Simulation summary

HISS predicts that the (110) surface of Nb5Ru (space group P4/mmm) (6.8 Å film) has a work function φ of 4.60 eV.
PBEsol predicts that a (100) surface slab of MoVTa (~8 Å thick, indexed on the ordered crystal's axes, outermost V replaced by Nb) has a work function φ of 4.08 eV.
PBEsol gives the (001) TcRb2Br2I4 surface (space group C2/m) (12.6 Å thick film) a work function φ of 5.10 eV.
r²SCAN gives the (110) surface of ZrAu2Ga (space group Fm-3m) (4.6 Å film) a work function φ of 4.30 eV.
r²SCAN gives a (10-10) surface slab of AlYMg (thickness ~9 Å, Sc replacing the outermost Y atoms) a work function φ of 3.91 eV.
HSE06 predicts that the (100) surface of MnNiCu2 (space group I-4m2) (5.4 Å film) has a work function φ of 4.23 eV.
LDA predicts that the (11-20) ZnCuOS surface (space group P3m1) (10.0 Å thick film) has a work function φ of 5.92 eV.
PBEsol predicts that the (11-20) AgCeGe surface (space group P6_3mc) (9.0 Å thick film) has a work function φ of 3.60 eV.
r2SCAN+SOC predicts that the (110) AlLa2Mg surface (space group Fm-3m) (5.4 Å thick film) has a work function φ of 2.93 eV.
HSE06 predicts that the (100) Al8Mo2W surface (space group C2/m) (9.0 Å thick film) has a work function φ of 4.02 eV.
PBEsol predicts that the (110) surface of TiNi4 (space group I4/m) (7.9 Å film) has a work function φ of 4.49 eV.
r2SCAN+D3(BJ) predicts that iodine replacing sulfur (next to 2 Cu and 2 Zr) in a sheet of ZrCu2S3 (1 in every 18 substituted) (remark: doubtful) has a work function φ of 4.55 eV.
PBEsol gives the (111) Ga6FeY2 surface (space group Fm-3m) (9.9 Å thick film) a work function φ of 4.27 eV.
rVV10 gives a sheet of HfZr2S3Te3 (space group P1) (2 layers) a work function φ of 5.16 eV.
r²SCAN predicts that the (100) NiRhCaSi2 surface (space group I-4m2) (7.9 Å thick film) has a work function φ of 4.08 eV.
LDA gives the (0001) SnPtMg2 surface (space group P6_3/mmc) (16.9 Å thick film) a work function φ of 2.97 eV.
HSE06 gives the (110) PdCoFeMn surface (space group P4mm) (3.8 Å thick film) (remark: doubtful) a work function φ of 4.50 eV.
HSE06 predicts that the (11-20) NiAgS2 surface (space group P6_3/mmc) (5.0 Å thick film) has a work function φ of 5.34 eV.
HLE17 predicts that the (110) surface of Y4AgZn (space group P4/mmm) (5.0 Å film) has a work function φ of 3.17 eV.
PBEsol predicts that the (010) Mn2B surface (space group Fddd) (7.1 Å thick film) has a work function φ of 4.54 eV.
PBEsol predicts that the (110) surface of TiCoAgAl (space group P4mm) (16.1 Å film) has a work function φ of 4.33 eV.
WC gives a (010) surface slab of CuPdCa3 (~8 Å thick, indexed on the ordered crystal's axes, outermost Ca replaced by La) a work function φ of 1.91 eV.
r2SCAN+SOC gives the (010) Pd2B surface (space group Pnnm) (7.6 Å thick film) a work function φ of 4.51 eV.
rev-vdW-DF2 gives a sheet of Hf2Zr3Se4Te6 (space group Cm) (1 layer) a work function φ of 5.00 eV.
HSE06 gives the (001) surface of IrBiP (space group P21/c) (11.7 Å film) (remark: doubtful) a work function φ of 4.61 eV.
HISS gives a (100) surface slab of WTa4 (~7 Å slab cut parallel to {210} of the cubic parent structure, with V occupying the outermost Ta sites) a work function φ of 4.13 eV.
BLYP gives the (100) GaNiPt4 surface (space group Cmmm) (7.8 Å thick film) (remark: doubtful) a work function φ of 4.73 eV.
r²SCAN gives the (110) InAgLa4 surface (space group P4/mmm) (5.5 Å thick film) a work function φ of 3.14 eV.
HSE12 gives a (100) film of BaMg2Ge2 (about 9 Å thick, with Zn for the outermost Mg) (remark: doubtful) a work function φ of 3.32 eV.
PBEsol gives the (11-20) surface of BaPdInGa (space group R3m) (8.9 Å film) a work function φ of 3.28 eV.
r2SCAN+rVV10 predicts that the (010) NiZr2Ge2 surface (space group C2/m) (7.9 Å thick film) has a work function φ of 4.25 eV.
WC predicts that the (111) Zn2Pd6B surface (space group Fm-3m) (13.7 Å thick film) (remark: doubtful) has a work function φ of 4.69 eV.